First-principles data

According to r2SCAN+rVV10, a 3-atom rhenium cluster supported on bare β-Si3N4(0001) (no reaction with the surface) (remark: this method missed its lab check; the surface is metastable, as it has a lower form) has a heaped or upright minus flat-lying energy difference of 2.07 eV.
According to r2SCAN+rVV10, a 5-atom niobium cluster supported on the bare (10-10) surface of wurtzite ZnO (no reaction with the surface) (remark: this method missed its lab check; a larger cell may hold a lower, longer shape; rests on an intact structure that is metastable against reacting with the surface; the flat form isn't level) has a heaped or upright minus flat-lying energy difference of 0.07 eV.